| Formula | Symmetry | Case | Method | Remark | Result |
|---|---|---|---|---|---|
| Pd$_6$Au$_5$In | P2/m | fixed Pd$_6$Au$_5$Ag cell | TM | - | DOS near E$_F$ (about ±0.4 eV) 0.550 states/eV per atom |
| NbMo$_6$ | Fmmm | - | r²SCAN | - | average volume per atom 15.9 Å³/atom |
| Pb2Zr3O8 | C2/m | +0.5% biaxial strain in the (010) plane | GGA-PBEsol | - | energy relative to the unstrained structure 0.286 meV per atom; average in-plane normal stress (+ tensile, − compressive) 0.659 GPa |
| Zr$_3$PtPdNiAl$_3$ | P$\bar{6}$2m | - | TPSS | doubtful: it includes the strain energy of another functional's geometry | energy relative to the ordered P$\bar{6}$ structure -1.758 meV per atom |
| Au2Al2SeS3 | C2 | - | HSEsol | - | average volume per atom 20.9 Å³/atom |
| VNi | P4/mmm | uniaxial strain ∥ [001]: -1% | LDA | - | DOS near E$_F$ (about ±0.2 eV) 0.966 states/eV per atom; average v$_F$ 3.627 10⁵ m/s |
| B$_5$AlN$_4$P$_2$ | R3 | -0.5% equibiaxial strain in (0001) | HSE | - | strain perpendicular to the (0001) plane 0.267 % |
| MnCo$_2$Ni | I$\bar{4}$m2 | - | r²SCAN | - | density ρ 8.358 g/cm3; mean nearest-neighbour distance 2.512 Å; unit-cell edge length a 3.552 Å; cell length c 7.291 Å; average of the 12 shortest interatomic distances from the Mn site 2.534 Å |